Simulation summary

Q: What does rev-vdW-DF2//r2SCAN+rVV10 give for MoO2Cl2 adsorbed on a full inhibitor layer of 1-octanethiol (bound by OctSH → C8H17S* + ½ H2; 5.9 per nm²), less one molecule per cell, on clean Mo(110) (simulation cell cross-section 1.54 nm²) (remark: not checked against measurements; it binds more strongly between the inhibitors; the adsorbed precursor has a lower state, perhaps behind a barrier; the reference layer relaxed to a lower form)?
A: The molecular adsorption energy, E(surface + molecule) − E(surface) − E(molecule) is -0.61 eV.

Q: What does transition-state theory on optB88-vdW//r2SCAN+rVV10 give for GaCl3 adsorbed on a full inhibitor layer of (dimethylamino)trimethylsilane (bound by SiMe3(NMe2) + H* → SiC3H9* + C2H7N; 2.5 per nm²) on amorphous HfO2 with 6.7 OH per nm² (1.19 nm² cell, gas at 10 Pa) (remark: not checked against measurements; one patch of a glass that a learned potential made; with estimated vibrations)?
A: The log10 of the equilibrium fractional coverage by the intact molecule at 250 °C, ignoring reactions is 0.0.

Q: What does r2SCAN+rVV10 give for H2 adsorbed on AlN(0001), with NH2 on three in four of the top Al atoms and NH3 on the rest, carrying the product of Ru(C6H6)(chd) → Ru(C6H6)* + chd (simulation cell cross-section 1.00 nm²) (remark: its electronic state is in doubt; the polar slab has an unscreened field; the precursor's own reaction is doubtful; the reference surface relaxed to a lower form)?
A: The minimum adsorbate–surface H–H distance is 2.33 Å and the net QTAIM (Bader) charge of the adsorbed species is 0.00 e.

Task: estimate the transition-state theory on optB88-vdW//r2SCAN+rVV10 result for MoOCl4 adsorbed on clean Rh(111) (0.99 nm² supercell, gas pressure 10 Pa) (remark: not checked against measurements; a lower, reacted state exists; its electronic state is in doubt; r2SCAN+rVV10's magnetism here may be an artefact).
Answer: log10 of the equilibrium fractional coverage by the intact molecule at 250 °C, ignoring reactions 0.0